First-principles data

Compound, Symmetry, System, Functional, Remark, Result
kyawthuite (BiSbO4), C2/c, -, r2SCAN, -, shear modulus 64 GPa; Young's modulus E 159 GPa
Hf3Ti2Si3B, P63/mcm, -, r2SCAN, -, V/N 16 Å³/atom
WTe2, P63/mmc, "temperature: 300, grain: 50", "Boltzmann equation in PET-MAD, on a structure that the potential relaxed and DFT didn't", -, "mean lattice thermal conductivity κL at 300 K (BTE, machine learning potential) 4.58 W/mK; isotopically pure mean κL at 300 K (MLIP, BTE) 4.64 W/mK; phonon ⟨Γ/ω⟩ at 300 K (MLIP, BTE) 4.31 %; relative weight of the Wigner coherence term in κ_lat at 300 K (BTE with an ML interatomic potential) 0.78 %; 4-phonon scattering normalised by total scattering for heat-transporting modes at 300 K (phonon Boltzmann equation, MLFF) 12.4 %; thermal-conductivity-weighted median phonon mean free path at 300 K from the BTE with a machine-learning interatomic potential 35.8 nm"
NaTlAl2(CN2)4, P21212, temperature: 300, r2SCAN, -, "four-phonon contribution to the total scattering rate of heat-carrying phonons at 300 K (BTE, r2SCAN) 17.6 %; phonon mean free path at 50% cumulative lattice thermal conductivity at 300 K (BTE, r2SCAN) 4.8 nm"
SbClF6, C2/m, -, r2SCAN+rVV10, -, shear modulus 10 GPa; Young's modulus E 25 GPa
KAsOF2, Pnma, temperature: 300, "Boltzmann equation in PET-MAD, on a structure that the potential relaxed and DFT didn't", -, "phonon ⟨Γ/ω⟩ at 300 K (MLIP, BTE) 10.75 %"
V4S7, P21/m, element: S, "r2SCAN, with a core hole", -, mean S 2p3/2 BE (with core hole) 160.95 eV; range of S 2p3/2 core-level binding energies across sites 0.49 eV
Mg2TaN3, C2/m, -, HSE06, -, calculated energy band gap 2.1 eV
Hf3B3N, R-3m, spin-orbit: if heavy, "the bands' velocities (r2SCAN, with PBEsol's spin-orbit correction)", -, ħω_p (r²SCAN) 3.57 eV
LuAuO2, R-3m, temperature: 300, Boltzmann equation in r2SCAN, -, BTE-calculated mean phonon thermal conductivity κph at 300 K using the r²SCAN functional 7.10 W/mK; minimum over directions of the r2SCAN lattice thermal conductivity (LTC) at 300 K 5.50 W/mK; max-to-min anisotropy ratio of the phonon thermal conductivity at 300 K from r²SCAN BTE calculations 1.42; average phonon broadening relative to mode frequency at 300 K from the BTE with the r2SCAN functional 4.01 %; coherence fraction κC/(κP + κC) at 300 K from r2SCAN BTE calculations 1.71 %
MgBe3Te4, Pmn21, -, G0W0 with spin-orbit coupling, -, calculated energy band gap 3.4 eV
TlAuTe(010) surface, Pbca, -, r2SCAN, perhaps lowered by a distortion, surface formation energy 0.1 J/m^2